* Mg2Cd3TeS4 (space group I-4m2): r2SCAN+rVV10 G-modulus 16 GPa, Young's modulus of elasticity 44 GPa
* AgSc₂Si₂ (space group P4/mbm): DFT-PBEsol calculated density 4.88 g/cc, formation energy ΔEcp relative to the most competing phases 18 meV/atom, total density of states (TDOS) at EF 0.54 per eV per atom
* Zn₂SiO₄-III: DFT (r2SCAN) r2SCAN Boltzmann-transport lattice thermal conductivity κl along the best-conducting direction at 300 K 12.79 W/mK
* K₄Si₂₃ (space group Pm-3n): DFT (r2SCAN) formation enthalpy -0.03 eV atom⁻¹
* Co₃Sc₂Si₅ (space group C2/c), (0 1 0) surface: DFT (r2SCAN) specific surface energy 1.67 J/m^2
* VAlO₃ (space group R-3), (10-14) surface: DFT (r2SCAN) specific surface energy 1.73 J/m^2
* Mo₂ScZn₃O₈ (space group P-1): HSE06, on the structure from r2SCAN+U ε∞ 4.80
* WLu₂O₆ (space group P2/c): TASK calculated TASK band gap indirectness (E_dir − Eg) 0.00 eV